Computed values

C4PbSi3 (space group P3m1, #156), +1.5% [11-20] uniaxial strain by AM05 => volume 12.4 A^3/atom